cubic OsAl (space group No. 221), vacancy-assisted antimony migration, substituting for Os, as a complex with a vacant Os site by DFT-r2SCAN → Bader charge of Sb (in the lowest state) -0.69 e, magnetic moment of Sb (in the lowest state) 0 μB, relaxation volume (in the lowest state) 8.1 Å³, shortest Sb-Al distance (in the lowest state) 2.73 Å, shortest Sb-Os distance (in the lowest state) 2.81 Å
cubic NbC (niobium carbide) (space group No. 225), antimony hopping between interstitial positions by DFT-r2SCAN → Bader charge of Sb (at the transition state) 0.56 e, magnetic moment of Sb (at the transition state) 0 μB, relaxation volume (at the transition state) 32.2 Å³, shortest Sb-C distance (at the transition state) 2.09 Å, shortest Sb-Nb distance (at the transition state) 2.41 Å
zinc-blende gallium antimonide, gallium-on-antimony antisite defect, charge -2, atom: Sb with 4 Ga at 2.64 to 2.69 Å, 4.3 Å from the defect by DFT-r2SCAN → Bader charge of Sb (ground state) -0.33 e, change in the Bader charge of Sb (from the perfect crystal) -0.02 e
Os (space group P63/mmc), Sb migration by the vacancy mechanism, on Os's site, paired with a vacancy of Os by DFT-r2SCAN → Bader charge of Sb (in the lowest state) 0.63 e, magnetic moment of Sb (in the lowest state) 0 μB, relaxation volume (in the lowest state) 1.0 Å³, shortest Sb-Os distance (in the lowest state) 2.67 Å
hexagonal TaN (tantalum nitride) (space group No. 187), antimony hopping between interstitial positions by DFT-r2SCAN → Bader charge of Sb (in the lowest state) -0.35 e, magnetic moment of Sb (in the lowest state) 0.06 μB, relaxation volume (in the lowest state) 31.0 Å³, shortest Sb-N distance (in the lowest state) 2.12 Å, shortest Sb-Ta distance (in the lowest state) 2.44 Å
tetragonal Ti2CN (space group No. 141), antimony-for-titanium substitution, atomically ordered alloy by DFT-r2SCAN → Bader charge of Sb 2.16 e, magnetic moment of Sb 0 μB, relaxation volume 6.8 Å³, shortest Sb-C distance 2.15 Å, shortest Sb-N distance 2.16 Å